Calculated properties

crystal, space group, case, method, result
Li3Cu(SO4)2·2H2O, "P1, No. 1", -, "derived from HSE06, and from the study of self-trapping (r2SCAN, with the carrier's self-interaction removed)", calculated band gap less the depth of the self-trapped hole's level 1.05 eV
Bi2AuTe5, R-3m, -, r2SCAN+rVV10, bulk modulus 49 GPa
Sb9Te, "R-3m, No. 166", (0001) face, r2SCAN+D4, work function 5.32 eV
hexagonal lanthanum oxide, -, (0001) face, r2SCAN+rVV10, surface energy 0.97 J/m²
AgRhTe4, P2/m, no spin, r2SCAN+D4, density 7.56 g/cm³; states at Fermi level 0.326 per eV per atom
BC19N4, Cm, -, r2SCAN+U+rVV10, density 2.32 g/cm³; energy above competing phases 69 meV/atom; states at Fermi level 0.05 per eV per atom
LiSc2Ti2N5, P-1, -, hybrid DFT (HSE06), formation energy -1.71 eV per atom
GaAlO3, "C2/m, No. 12", -, DFT (r2SCAN), volume 9.9 Å³ per atom